{"compound": "hexagonal TiSiC2", "space_group": "P6_3mc, #186", "method": "PBEsol", "lattice parameter a [Å]": 3.174, "cell parameter along the c axis [Å]": 10.65, "crystallographic density D_x [g/cc]": 3.572, "mean NN distance [Å]": 1.931, "avg. distance from Ti to its 4 NNs [Å]": 2.012}